Simulation summary

[r²SCAN+rVV10] La-doped wurtzite GaN with La on 8.33% of cation sites, stress-free, one quasi-random Ga44La4N48 cell, lowest unconstrained path found for polarization reversal in 48 formula units: transition-state volume per cation = 24.57 Å³, c/a ratio in the transition-state geometry = 1.654, calculated E_gap (at the transition state) = 1.8 eV
[r²SCAN+rVV10] wz-AlN alloyed with P at an anion fraction of 2.08%, stress-free, Al48PN47 cell: cell volume normalized per cation site = 21.06 Å³, c/a axial ratio = 1.603, mean wurtzite u value = 0.3816
[r²SCAN+rVV10] polar Pca2₁ Hf₀.₅Zr₀.₅O₂ containing B on 12.5% of cation sites together with compensating O-site vacancies on 3.12% of O sites, stress-free, one quasi-random Hf14Zr14B4O62 cell: cell volume normalized per cation site = 33.39 Å³, mean polar off-site displacement of the anion sublattice from fluorite = 0.212 Å
[r²SCAN+rVV10] polar Pca2₁ ZrO₂ containing Mn on 3.12% of cation sites together with compensating O-site vacancies on 1.56% of O sites, stress-free, one quasi-random Zr31MnO63 cell, lowest unconstrained path found for polarization reversal in 32 formula units: transition-state volume per cation = 33.87 Å³, calculated E_gap (at the transition state) = 2.5 eV
[r²SCAN+rVV10] tetragonal (P42/nmc) phase of ZrO₂ with cation-site V on 12.5% of cation sites and anion-site N on 6.25% of anion sites, stress-free, one quasi-random Zr28V4O60N4 cell (remark: the tetragonal cell is distorted, and is tetragonal only on average): cell volume normalized per cation site = 33.61 Å³
[r²SCAN+rVV10] tetragonal P42/nmc HfO₂ with Al substituting 12.5% of the cation sites and charge-compensating vacancies on 3.12% of the O sites, clamped to the polar phase's (111) plane at +2% biaxial strain, in its own lowest orientation, one quasi-random Hf28Al4O62 cell (remark: the tetragonal cell is distorted, and is tetragonal only on average): cell volume normalized per cation site = 33.37 Å³, σ∥ (mean in-plane stress, tensile positive) = 2.3 GPa
[r²SCAN+rVV10] polar Pca2₁ ZrO₂ containing Sr on 6.25% of cation sites together with compensating O-site vacancies on 3.12% of O sites, stress-free, one quasi-random Zr30Sr2O62 cell: cell volume normalized per cation site = 34.42 Å³, mean polar off-site displacement of the anion sublattice from fluorite = 0.275 Å
[r²SCAN+rVV10] wurtzite AlN with B on 25% of the cation sites, with the dopants filling whole columns along c, stress-free, Al36B12N48 cell, lowest unconstrained path found for polarization reversal in 48 formula units: transition-state volume per cation = 18.70 Å³, c/a ratio in the transition-state geometry = 1.639, calculated E_gap (at the transition state) = 4.2 eV
[r²SCAN+rVV10] Y-doped wurtzite AlN with Y on 16.7% of cation sites, (0001) film at -1% biaxial strain, one quasi-random Al40Y8N48 cell, uniform polarization reversal through the layered hexagonal structure: transition-state volume per cation = 20.99 Å³, c/a ratio in the transition-state geometry = 1.491, calculated E_gap (at the transition state) = 2.8 eV
[r²SCAN+rVV10] zinc blende AlN doped with 33.3% Nd on the cation sites, stress-free, one quasi-random Al32Nd16N48 cell: cell volume normalized per cation site = 26.09 Å³
[r²SCAN+rVV10] wurtzite AlN co-doped with Zn (25% of cation sites) and Si (25% of cation sites), stress-free, one quasi-random Al24Zn12Si12N48 cell, lowest unconstrained path found for polarization reversal in 48 formula units: transition-state volume per cation = 21.19 Å³, c/a ratio in the transition-state geometry = 1.642, calculated E_gap (at the transition state) = 2.2 eV
[r²SCAN+rVV10] antipolar Pbca-ZrO₂ with 9.38% of the host cations replaced by cerium, stress-free, one quasi-random Zr29Ce3O64 cell: cell volume normalized per cation site = 34.36 Å³
[r²SCAN+rVV10] tetragonal (P42/nmc) HfO₂ co-doped with Gd on 12.5% and Ge on 6.25% of the cation sites, with compensating vacancies on 3.12% of the O sites, stress-free, one quasi-random Hf26Gd4Ge2O62 cell (remark: the tetragonal cell is distorted, and is tetragonal only on average): cell volume normalized per cation site = 33.44 Å³
[r²SCAN+rVV10] wurtzite AlN with B on 4.17% of the cation sites, (0001) film at +2% biaxial strain, one quasi-random Al46B2N48 cell: cell volume normalized per cation site = 20.89 Å³, c/a axial ratio = 1.553, mean wurtzite u value = 0.3868, σ∥ (mean in-plane stress, tensile positive) = 9.1 GPa
[r²SCAN+rVV10] antipolar orthorhombic (Pbca) Hf0.5Zr0.5O2 with Ca on 3.12% of the cation sites and compensating vacancies on 1.56% of the O sites, clamped to the polar phase's (111) plane at +2% biaxial strain, in its own lowest orientation, one quasi-random Zr16Hf15CaO63 cell: cell volume normalized per cation site = 34.39 Å³, σ∥ (mean in-plane stress, tensile positive) = 7.8 GPa
[r²SCAN+rVV10] wz-AlN containing Mg and Hf at overall cation-site fractions of 25% and 25%, with both dopants limited to every other (0001) cation layer, stress-free, Al24Mg12Hf12N48 cell: cell volume normalized per cation site = 24.13 Å³, c/a axial ratio = 1.560, mean wurtzite u value = 0.3884